DFT results

When CuPd(110) on PbWO4(101) (scheelite structure) is calculated with r²SCAN+rVV10 (remark: this method failed a lab check: a work of adhesion's change between two substrates), the work of separation is 0.800 J/m², the work of adhesion (at most twice the metal's surface energy) is 0.799 J/m² and the contact angle is 126 degrees.
When tetragonal praseodymium oxyiodide (001) grown on cubic germanium (100) is calculated with r²SCAN+rVV10 with HSE06 band edges (remark: 4f levels left out), the valence offset (film less substrate) is -2.05 eV and the conduction offset (film less substrate) is 1.60 eV.
We ran r²SCAN+rVV10 with HSE06 band edges on tetragonal lead tetrafluoride (001) grown on rhombohedral lithium cobalt oxide (10-14) and found that its valence offset (film less substrate) is -1.67 eV and its conduction offset (film less substrate) is -2.17 eV.
We ran r²SCAN+rVV10 on Cu1 Nb1 Te2 in P21/m, No. 11 and found that its work of adhesion to Mg(0001) by r2SCAN+rVV10 is 0.72 J/m², its energy of the interface with Mg(0001) by r2SCAN+rVV10 is 0.39 J/m² and its wetting ratio with Mg(0001) by r2SCAN+rVV10 is 0.506.